Computed values

NaLaZn2Cd2P4 in Pm
functional: DFT-LDA
remark: doubtful: it includes the strain energy of another functional's geometry
mixing energy relative to NaLaCd₄P₄ and NaLaZn₄P₄ in the P2/m structure: 46.20 meV per atom